regular C-C bond with added NH near the interface of SiO2 on the polar faces of 4H-SiC (model 4), 1.1 Å into the 4H-SiC from interface 1, the Si face, (0001), of 4H-SiC against SiO2 by r²SCAN (remark: one site in one model; the defect moves or rebonds away from this site; a lower structure may be missing; its depth differs with its charge; not checked against measurements) -> free-radical NH binding energy (positive for binding), total charge +1 unchanged 5.09 eV